DFT results

compound & space group & system & theory & remark & result \\
\hline
wurtzite InAs & - & neutral indium monovacancy (V(In)), under indium-rich conditions & r2SCAN+rVV10 & ends as As on In's site beside a vacancy of As & formation energy of the unrelaxed defect 4.16 eV \\
triclinic SrY2Si3O10 & P-1, No. 2 & neutral strontium monovacancy (V(Sr)), under strontium-rich conditions & r²SCAN & - & formation energy of the unrelaxed defect 11.89 eV; change in total magnetic moment 2 μ_B \\
tetragonal ordered Hg0.25Cd0.75Te & P-4m2, No. 115 & neutral tellurium monovacancy (V(Te)), Wyckoff position 2g (0, 0.5, 0.13), Te-rich limit & r2SCAN+rVV10 & - & formation energy of the unrelaxed defect 3.18 eV; change in total magnetic moment 0.0 μ_B \\
orthorhombic VRhAs & Pnma, No. 62 & neutral vanadium monovacancy (v(V)), under vanadium-rich conditions & r²SCAN & - & formation energy of the unrelaxed defect 1.44 eV \\